tetragonal TiMn₄Al₃ (P4/mmm); r²SCAN; states at the Fermi level: 0.52 per eV per atom
TiTaC (C2/m); r²SCAN; states at the Fermi level: 0.48 per eV per atom
triclinic Y₂Mn₁₇C₂ (P1); r²SCAN; states at the Fermi level: 0.69 per eV per atom
trigonal HfZr₃C₂S₂ (P3m1); r²SCAN; states at the Fermi level: 0.17 per eV per atom
tetragonal Sr₂Pt₄Al₃Sn (P4̄m2); r²SCAN; states at the Fermi level: 0.45 per eV per atom
orthorhombic Sc₂Au₈Zn (Immm); r²SCAN; states at the Fermi level: 0.36 per eV per atom
orthorhombic La₃RhSi₂ (Pnma); r²SCAN; states at the Fermi level: 0.22 per eV per atom
BaY3Ru (P63/mmc); r²SCAN; states at the Fermi level: 0.79 per eV per atom
orthorhombic CsYbCoS₃ (Cmcm); r2SCAN+rVV10; states at the Fermi level: 0.51 per eV per atom
tetragonal CeAgAsO (P4/nmm); r²SCAN; states at the Fermi level: 0.22 per eV per atom
monoclinic La₁₂Co₅Ru (C2/m); r2SCAN+rVV10; states at the Fermi level: 1.01 per eV per atom
CuMn2O4 (I41/amd); r2SCAN+U; states at the Fermi level: 0.31 per eV per atom
YCo2Ni (R-3m); r²SCAN; states at the Fermi level: 0.50 per eV per atom
monoclinic ZrTeSe (C2/m); r2SCAN+rVV10; states at the Fermi level: 0.040 per eV per atom
tetragonal YCu₂B₂C (I4/mmm); r²SCAN; states at the Fermi level: 0.21 per eV per atom
Zr2Co2Sn (Cmmm); r²SCAN; states at the Fermi level: 0.65 per eV per atom